Calculated properties

[HSE06 on r²SCAN+rVV10 geometries] polar orthorhombic (Pca21) Hf0.5Zr0.5O2 with Mg on 3.12% of the cation sites and compensating vacancies on 1.56% of the O sites, (001) film at +1% biaxial strain, one quasi-random Zr16Hf15MgO63 cell, lowest unconstrained path found for polarization reversal in 32 formula units (remark: the saddle is unconfirmed): calculated bandgap (at the transition state) = 5.3 eV
[r2SCAN] cubic zinc-blende ZnO with Hf substituted on 2.08% of the cation sites and 2.08% of the cation sites left vacant for charge compensation, stress-free, Zn46HfO48 SQS supercell, one configuration (remark: the same calculation in HSE06 missed its lab check): calculated bandgap (counting any defect levels) = 1.1 eV
[HSE06 on r²SCAN+rVV10 geometries] P-doped layered hexagonal AlN, held flat, with P on 4.17% of anion sites, no applied stress or strain, modeled with an Al48P2N46 cell (remark: this method missed its lab check): calculated bandgap (counting any defect levels) = 4.1 eV
[HSE06 on r²SCAN+rVV10 geometries] wurtzite AlN with Mg on 8.33% of the cation sites and Zr on 8.33% of the cation sites, (0001) film at 0% biaxial strain, one quasi-random Al40Mg4Zr4N48 cell, uniform polarization reversal through the layered hexagonal structure: calculated bandgap (at the transition state) = 2.7 eV
[HSE06 on r²SCAN+rVV10 geometries] lithium and aluminum co-doped ZnO, hexagonal BN-like polymorph with planarity enforced, 16.7% and 16.7% of cation sites respectively, stress-free, Zn32Li8Al8O48 SQS supercell, one configuration (remark: this method missed its lab check): calculated bandgap (counting any defect levels) = 2.7 eV
[r²SCAN+rVV10] antipolar Pbca phase of ZrO2, in-plane lattice fixed to the polar phase's (011) plane at +1% biaxial strain, most stable orientation of this phase (remark: not checked against measurements): calculated bandgap = 4.3 eV
[HSE06 on r²SCAN+rVV10 geometries] sphalerite-structure AlN:(Mg,Ge) with 25 at.% Mg and 25 at.% Ge relative to all cations, stress-free, Al24Mg12Ge12N48 SQS supercell, one configuration (remark: this method missed its lab check): calculated bandgap (counting any defect levels) = 3.1 eV